Simulation summary

According to r²SCAN-D4//PBE0-D3(BJ), the gas-phase reaction SiCl3(OSiH3) → SiCl3 + OSiH3 (remark: not checked against measurements) has a bond dissociation enthalpy at 298 K of 525.5 kJ/mol.

According to r²SCAN-D4//PBE0-D3(BJ), the gas-phase reaction TiCl(NH2)3 → TiCl(NH2)2 + NH2 (remark: not checked against measurements) has a bond dissociation enthalpy at 298 K of 355.0 kJ/mol.

According to r²SCAN-D4//PBE0-D3(BJ), the gas-phase reaction GaCl2(NC4H8) → GaCl2 + NC4H8 (NC4H8: pyrrolidino) (remark: not checked against measurements) has a bond dissociation enthalpy at 298 K of 274.0 kJ/mol.

According to r²SCAN-D4//PBE0-D3(BJ), the gas-phase reaction GeMe3(Me-amd) → GeMe3 + Me-amd (Me-amd: N,N'-dimethylacetamidinato) (remark: not checked against measurements) has a bond dissociation enthalpy at 298 K of 300.1 kJ/mol.

According to ωB97M(2)//PBE0-D3(BJ), the gas-phase reaction In(dmp)3 → In(dmp)2 + dmp (dmp: 3-dimethylaminopropyl) (remark: not checked against measurements) has a bond dissociation enthalpy at 298 K of 276.3 kJ/mol.

According to ωB97M-V//PBE0-D3(BJ), the gas-phase reaction InH2I → InH2 + I (remark: not checked against measurements) has a bond dissociation enthalpy at 298 K of 289.6 kJ/mol, a Gibbs energy change on reaction at 298 K and 1 bar of 254 kJ/mol, a Gibbs energy change on reaction at 500 K and 1 bar of 230 kJ/mol and a Gibbs energy change on reaction at 700 K and 1 bar of 206 kJ/mol.

According to PBE0-D3(BJ), the gas-phase reaction Ge(NH2)(NMe2)3 → Ge(NMe2)3 + NH2 (remark: not checked against measurements) has a bond dissociation enthalpy at 298 K of 341.7 kJ/mol and an entropy change of the reaction at 298 K and 1 bar of 168 J/(mol K).

At the r²SCAN-D4//PBE0-D3(BJ) level, the gas-phase reaction Al(triaz)3 → Al(triaz)2 + triaz (triaz: 1,3-diisopropyltriazenido) (remark: not checked against measurements) shows a bond dissociation enthalpy at 298 K of 414.5 kJ/mol.